[MACE-MPA-0 (machine-learned potential)] Hf2PdP2 (space group P63/mmc): bulk modulus B0 = 182 GPa